Calculated properties

Crystal	Space group	System	Functional	Ionization energy [eV]	experimental value
(11-20) rhombohedral Sn2Cd2MgSe5 surface	R3m	t_film = 4.1 Å	HSE	5.98	-
KInS	Cmcm	(001) surface, 15.0 Å film	TM	3.63	-
rhombohedral MgCaP2Se6	R3	2D sheet, 3-layer	r²SCAN+D3(BJ)	6.49	-
(100) tetragonal AuFrI2Cl surface	I4/mmm	t_film = 8.1 Å	HISS	6.85	-
monoclinic Hf2SSe3	P2/m	2D sheet, 1L	rVV10	5.80	-
(100) orthorhombic CdRb2FCl3 surface	Immm	t_film = 11.1 Å	GGA-PBEsol	5.99	-
(100) ramsdellite titanium dioxide surface	Pnma	t_film = 14.1 Å	HSE	9.11	TiO2 (anatase, I41/amd): ionisation energy = 7.3 eV (valence band maximum relative to vacuum)
(010) monoclinic SnGeBi2Se5 surface	Cm	t_film = 8.7 Å	HISS+SOC	5.11	-